Simulation summary

clean NiAl(110), surface Al atom (bonded to 6 Ni and 2 Al, and to F of the adsorbate; 0.3 Å above the adsorbate-free surface's top heavy atom) beside adsorbed atomic F, areal coverage of 1.08 per square nanometer / PBEsol ΔSCF on r²SCAN+rVV10 geometries (remark: its lab check passed, but had no case like this; its calibration, in a metal, may not carry over) / core-level Al 2p3/2 binding energy (from the Fermi level, calibrated to one measured line): 72.61 eV